First-principles data

Task: estimate the r2SCAN meta-GGA result for In6BAs7 (space group R3m).
Answer: E_form -0.18 eV per atom

Q: What does LAK give for K4Ge4As2SbP (space group Cm) (remark: doubtful: it includes the strain energy of another functional's geometry)?
A: The E_form is -0.34 eV per atom.

Q: What does PET-OMat-S (machine-learned potential) give for BaIrCu2 (space group R-3m)?
A: The E_form is -0.04 eV per atom.

Q: What does BEEF-vdW give for GaTaY (space group P4/nmm)?
A: The E_form is -0.35 eV per atom.

Q: What does HSE06 hybrid DFT give for TaCrMo2N4 (space group P-3m1)?
A: The E_form is -0.43 eV per atom.

Q: What does HSE06 hybrid DFT give for Al4Ga2P3Sb3 (space group P-4m2) (P-4m2 order with 44% unlike pairs)?
A: The E_form is -0.38 eV per atom.

Task: estimate the RPA@r²SCAN result for Sn2Rh3Ba (space group P6/mmm).
Answer: E_form -0.59 eV per atom

Q: What does DFT (PBEsol) give for RuCu4Al2 (space group I4mm)?
A: The E_form is 0.09 eV per atom.

Q: What does rev-vdW-DF2 give for TaZrSe4 (space group P-3m1)?
A: The E_form is -1.05 eV per atom.

Task: estimate the rVV10 result for C7H3F2Bi (space group P21/m).
Answer: E_form -0.14 eV per atom

Task: estimate the r2SCAN meta-GGA result for PbTiSn2O6 (space group P4mm).
Answer: E_form -2.03 eV per atom

Task: estimate the HSE06 hybrid DFT result for Ag12PtNi (space group P-1).
Answer: E_form 0.05 eV per atom

Task: estimate the MACE-MPA-0 (machine-learned potential) result for D022 VPd3 (space group I4/mmm).
Answer: E_form -0.25 eV per atom

Q: What does r2SCAN meta-GGA give for CuP2CrSe6 (space group C2) (remark: doubtful: it includes the strain energy of another functional's geometry)?
A: The E_form is -0.34 eV per atom.

Q: What does HSE06 hybrid DFT give for CuAsSe4 (space group C2/m) (remark: doubtful: it includes the strain energy of another functional's geometry)?
A: The E_form is 0.13 eV per atom.

Task: estimate the r2SCAN meta-GGA result for ordered Sr1.5Ca1.5Zn (space group Pmmm).
Answer: E_form -0.09 eV per atom

Q: What does RPA@r²SCAN give for Hf3ScC2S2 (space group P3m1)?
A: The E_form is -1.51 eV per atom.

Q: What does DFT (PBEsol) give for AlCdF5 (space group Immm)?
A: The E_form is -2.91 eV per atom.

Q: What does DFT (PBEsol) give for Mg7Pt3 (space group Im-3m)?
A: The E_form is -0.54 eV per atom.

Q: What does DFT (PBEsol) give for Nb3Zr3VBi2 (space group P-62m)?
A: The E_form is -0.14 eV per atom.

Task: estimate the PET-OMat-S (machine-learned potential) result for Al5CoMn4 (space group P4/mmm).
Answer: E_form -0.36 eV per atom

Q: What does r2SCAN meta-GGA give for Sc4Sb2AsP (space group P-3m1)?
A: The E_form is -1.38 eV per atom.

Q: What does DFT (PBEsol) give for Ag3TeF8 (space group C222)?
A: The E_form is -1.38 eV per atom.

Q: What does r²SCAN+SOC give for IrSb (space group P63mc)?
A: The E_form is 0.20 eV per atom.